Calculated properties

When Sn8TiZn7Cu16Se24S8 (space group No. 1) is calculated with DFT (r2SCAN), the shear modulus G is 27 GPa and the Young's modulus E is 71 GPa. We ran DFT (r2SCAN) on CdAg2O4 (space group No. 88) and found that its cell volume per atom is 12.4 Å³/atom. When LaAs2P3 (space group No. 11) is calculated with r²SCAN+rVV10, the cell volume per atom is 21.9 Å³/atom. We ran r²SCANh on Ag24Sb7AsS32 (space group No. 8) and found that its mass density is 4.90 g/cc and its formation energy with respect to competing phases is 0 meV/atom. We ran DFT (r2SCAN) on Cu13Pd2 (space group No. 2) and found that its shear modulus G is 52 GPa and its Young's modulus E is 141 GPa. We ran r²SCAN+rVV10 on SrGa2Te4 (space group Cccm) and found that its mass density is 5.33 g/cc, its formation energy with respect to competing phases is -20 meV/atom and its cohesion energy is 3.45 eV/atom. When In12VP11F72 (space group No. 164) is calculated with DFT (r2SCAN), the mass density is 3.62 g/cc, the formation energy with respect to competing phases is 59 meV/atom and the cohesion energy is 4.03 eV/atom. We ran r²SCAN+rVV10 on Ag24TcP7Te32 (space group P1) and found that its calculated bandgap is 0.43 eV. When a single antimony impurity atom in Ti3C (space group No. 71) is calculated with DFT (r2SCAN), the Sb solution enthalpy is 1.32 eV, the heat of solution of antimony at its solubility limit is 3.10 eV and the Sb solute misfit volume ΔV is 0.7 Å³. We ran HSE06 with spin-orbit coupling where it matters, averaged at 300 K, over all directions on Cd2HgTe2S (space group No. 36) and found that its average hole effective mass (HSE06) is 0.72 m_0. We ran r²SCAN+rVV10 on the (010) surface of CaSbF5 (space group Cmcm) and found that its surface energy per unit area is 0.57 J/m2. When Al4MgLa (space group No. 191) is calculated with DFT (r2SCAN), the bulk elastic modulus is 67 GPa. We ran DFT (r2SCAN) on Li3Pd13 (space group Amm2) and found that its cell volume per atom is 14.5 Å³/atom. When Mg16Cr7PN24 (space group Pm) is calculated with DFT (r2SCAN), the mass density is 3.33 g/cc, the formation energy with respect to competing phases is 24 meV/atom and the cohesion energy is 4.43 eV/atom. When a copper substitutional on lead in β-lead(II) oxide is calculated with the study of a defect (r²SCAN+rVV10, against HSE06's band edges), the defect formation enthalpy at mid-gap E_F under the growth conditions most favourable to the defect is 0.99 eV. We ran DFT (r2SCAN) on Pd2MnIn (space group Fm-3m) and found that its shear modulus G is 34 GPa and its Young's modulus E is 95 GPa. When Mg2B2O5 (space group P-1) is calculated with hybrid DFT (HSE06), the calculated min. direct gap is 7.24 eV, the mass density is 2.91 g/cc and the formation energy with respect to competing phases is -11 meV/atom. Measurements on Mg2B2O5 (P-1) find a density of 2.92 g/cm³ (triclinic). We ran DFT (r2SCAN) on the MoTa2Ti3B4 (012) surface (space group No. 10) (remark: on (012), with the saddle 1.06 eV below the gas) and found that its r2SCAN activation energy for H2O dissociation from the gas phase is 0.00 eV. We ran r²SCAN+D4 on VSe2I2 (space group No. 12) and found that its cell volume per atom is 30.0 Å³/atom. When Ir3Ge7-type molybdenum antimonide is calculated with DFT (r2SCAN), the shear modulus G is 57 GPa and the Young's modulus E is 148 GPa. When the (100) surface of CaMoO3 (space group Pnma) is calculated with DFT-PBEsol, the surface energy per unit area is 1.45 J/m2. When Sc32N31 (space group Pm-3m) (no spin) is calculated with DFT (r2SCAN), the mass density is 4.27 g/cc, the cohesion energy is 6.56 eV/atom and the density of states at the Fermi energy is 0.06 per eV per atom. When NbGe32Si31 (space group No. 215) is calculated with DFT (r2SCAN), the mass density is 3.97 g/cc, the formation energy with respect to competing phases is 82 meV/atom and the cohesion energy is 4.24 eV/atom. We ran DFT (r2SCAN) on Bi2IrO6 (space group P42/mnm) and found that its mass density is 9.25 g/cc, its formation energy with respect to competing phases is 57 meV/atom, its cohesion energy is 4.20 eV/atom and its density of states at the Fermi energy is 0.17 per eV per atom.